Simulation summary

1. Ni2Li2NaN2 (space group No. 65): r2SCAN+rVV10 width of the clear window above the lowest plasmon 0.36 eV, width of the hyperbolic range of photon energy 2.78 eV, chroma C* 1, lightness L* 73, redness a* -1, yellowness b* 0.00